Within r2SCAN, S_O in scandium oxyfluoride (ScOF) in Pnma (substitution level 1/16) is found to have a theoretical widest gap near the Fermi level of 4.476 eV and a theoretical gap between filled and empty levels of 4.476 eV.
Within HSE06, Au_Pd (site 2 of 3) in vysotskite (palladium sulfide) (substitution level 1/16) is found to have a theoretical widest gap near the Fermi level of 0.541 eV and a theoretical gap between filled and empty levels of 0.000 eV. As measured, PdS (P42/m) has a band gap of 1.6 eV (approximate, n-type).
Within DD-PBE0, Vac_K× in RbKAlF₅ (rubidium potassium aluminum fluoride) in Pmmm (periodic cell with 32 atoms) is found to have a theoretical widest gap near the Fermi level of 10.44 eV, a theoretical gap between filled and empty levels of 0.184 eV, a net spin moment of the cell of 1 μB and a largest spin moment on one atom of 0.090 μB.
Within HSE06, Se_N (site 2 of 2) in Y₂ScN₃ (yttrium scandium nitride) in Immm (Se doping level: 6.67%) is found to have a theoretical widest gap near the Fermi level of 1.074 eV and a theoretical gap between filled and empty levels of 0.000 eV.
Within DD-RSH-CAM, Vac_Zn× (site 2 of 2) in MgCdZn₆O₈ (magnesium cadmium zinc oxide) in P3m1 (periodic cell with 32 atoms) (remark: doubtful) is found to have a theoretical widest gap near the Fermi level of 1.988 eV.
Sc_Zn in zinc tungstate (ZnWO₄) in P2/c (substitution level 1/4) was studied in r2SCANh, where its theoretical widest gap near the Fermi level equals 3.471 eV, its theoretical gap between filled and empty levels equals 0.746 eV, its net spin moment of the cell equals 1 μB and its largest spin moment on one atom equals 0.393 μB.
Co substituting for Ti in half-Heusler TiPtGe in F-43m (1 in 8) was studied in PBE0 (remark: doubtful: the moment doesn't fit the electron count, so bands are partly filled on this k-mesh), where its theoretical widest gap near the Fermi level equals 1.238 eV, its theoretical gap between filled and empty levels equals 0.000 eV, its net spin moment of the cell equals 4.25 μB and its largest spin moment on one atom equals 2.507 μB.
Within r2SCAN+rVV10, CuI2O6 in P21 is found to have a theoretical widest gap near the Fermi level of 1.341 eV and a theoretical gap between filled and empty levels of 1.334 eV.
Within r2SCAN, Vac_Y× in Y₆UO₁₂ (yttrium uranium oxide) in R-3 (periodic cell with 38 atoms) is found to have a theoretical widest gap near the Fermi level of 0.941 eV and a theoretical gap between filled and empty levels of 0.511 eV.
Cd_Bi (site 2 of 2) in GeBi₄Te₇ in P-3m1 (substitution level 1/12) was studied in r2SCAN, where its theoretical widest gap near the Fermi level equals 0.830 eV and its theoretical gap between filled and empty levels equals 0.000 eV. When undoped GeBi4Te7 (P-3m1) is measured, the band gap is 0.22 eV (0 K).
I substituting for Se (site 1 of 3) in BaYBSe4 in P21/m (1 in 16) was studied in HSE06, where its theoretical widest gap near the Fermi level equals 1.110 eV, its theoretical gap between filled and empty levels equals 1.110 eV, its net spin moment of the cell equals 1 μB and its largest spin moment on one atom equals 0.254 μB.
Within PBEsol+D3(BJ), Sr_Ba (site 1 of 2) in barium bromide (BaBr₂) in P31m (substitution level 1/9) is found to have a theoretical widest gap near the Fermi level of 3.930 eV and a theoretical gap between filled and empty levels of 3.930 eV.